Within HSE06, tetragonal HfSi3C4 (P-4m2) (on the lattice of TiSi3C4) is found to have a computed Eg of 1.29 eV.
Within HSE06, Hf3FeAl4 (P4/mmm) is found to have a computed Eg of 0.00 eV.
Within r2SCAN, orthorhombic Rh3Ga (Fmmm) is found to have a computed Eg of 0.00 eV.
Within evGW0@PBEsol, monoclinic calcium tellurate (P2/c) is found to have a computed Eg of 4.70 eV.
orthorhombic ordered Sn0.125Ge0.125Si0.75 (Pmm2) (+1.5% shear strain between [010] and [001]) was studied in LDA, where its computed Eg equals 0.18 eV.
Within SCAN, tetragonal AuBiO4 (I-4) is found to have a computed Eg of 0.75 eV.
Within HSE06, tetragonal Mg2LaPtGa (I4mm) is found to have a computed Eg of 0.00 eV.
Within BEEF-vdW, cubic Li3In (Fm-3m) (at 3 GPa) is found to have a computed Eg of 0.00 eV.
orthorhombic ordered In0.8Al0.2P0.6Sb0.4 (Imm2) (at 4 GPa) was studied in HSE06, where its computed Eg equals 0.98 eV.
Within AM05, monoclinic InTaTe4 (P2/c) is found to have a computed Eg of 0.00 eV.
Within HSE06, cubic Mn2OsSn (F-43m) (on the lattice of Mn2FeSn) is found to have a computed Eg of 0.00 eV.
Zr2RuCo3 (R-3m) was studied in r2SCAN, where its computed Eg equals 0.00 eV.
Within HSE06, hexagonal ScAl2N3 (P-6m2) (-1.5% uniaxial strain along [1-100]) is found to have a computed Eg of 3.70 eV.
Within PBE0@PBE, rhombohedral Li4NCl (R-3m) is found to have a computed Eg of 3.55 eV.
orthorhombic ordered Ba0.5Ca0.5Se3 (Amm2) was studied in r²SCAN+rVV10 (remark: doubtful: the gap is so narrow that the bands may be crossed or inverted), where its computed Eg equals 0.10 eV.
monoclinic Pt3Se4S2 (C2/m) was studied in HSE06+D3(BJ), where its computed Eg equals 0.40 eV.
Within HSE06, monoclinic ordered Cd0.6Zn0.4Se0.2S0.6Te0.2 (Cm) is found to have a computed Eg of 1.34 eV.
Within HSEsol, Ti2ZnSn (P4/mmm) is found to have a computed Eg of 0.00 eV.
Within HSE06, tetragonal Mg2AuRh (P4/mmm) is found to have a computed Eg of 0.00 eV.
rhombohedral tetraaluminium tricarbide (R-3m) (+3% uniaxial strain along [11-20]) was studied in evGW0@r²SCAN, where its computed Eg equals 1.73 eV. In experiments on unstrained Al4C3 (R-3m), the band gap is 3.0 eV (approximate value).
Within SOGGA11, tetragonal LiAg2SbS4 (I-4) (-1% uniaxial strain along [110]) is found to have a computed Eg of 1.29 eV.
Within rVV10, Sn2O3 (P21/c) (-1.5% biaxial strain in the (001) plane) is found to have a computed Eg of 1.30 eV.
monoclinic CaAs2 (C2/m) was studied in PBEsol, where its computed Eg equals 0.00 eV.
VH (Cccm) (on the lattice of TaH) was studied in r²SCAN-L, where its computed Eg equals 0.00 eV.